{"compound": "O'3-NaNiO2", "space_group": "C2/m", "system": "neutral H interstitial, 36-atom cell, from the pure elements", "method": "PBEsol", "energy of formation [eV]": 0.11}
{"compound": "InAl₂AsBi₂", "space_group": "Cm", "system": "(010) slab, 4.5 Å film", "method": "PBE", "γ_surf [J/m2]": 0.31}